Compound	Case	Functional	Remark	Result
amorphous Ga-Zn oxide (Ga:Zn = 5:1)	Ga atom (bonded to 5 O at 1.89 to 2.09 Å), defect-free, quenched sample 2	HSE06 on r2SCAN geometries	such values missed their lab check; a learned potential made the glass	C_Q(⁷¹Ga) -19.3 MHz
gas-phase dissociation CoMe2⁻ → CoMe⁻ + CH3	-	ωB97M-V//ωB97X-D3(BJ)	not checked against measurements; a ground state's spin is unsure	0 K dissociation energy 2.99 eV
Ru(0001), with a quarter layer of O in hcp hollows (2×2)	Si atom (bonded to 3 Cl and Si, and to O and Ru of the surface) of intact adsorbed Si2Cl6, coverage 0.99 per nm²	PBEsol ΔSCF on r2SCAN+rVV10 geometries	not checked against measurements; at best metastable, as a reacted form is lower	chemical shift of the silicon 2p3/2 binding energy relative to Si with 3 Cl and one Si as neighbours in Si2Cl6 vapour after adding the work function of the surface without adsorbate -2.42 eV
single Ca atom on unsupported 1H-phase TaS2 monolayer with one Ta atom removed	-	r2SCAN+rVV10 on rev-vdW-DF2 geometries	not checked against measurements; a trap on the path costs more to leave; leaving the opening costs more; noisy, as this method makes the sheet falsely magnetic	ΔE‡ for passage through the sheet, relative to the landing site 0.48 eV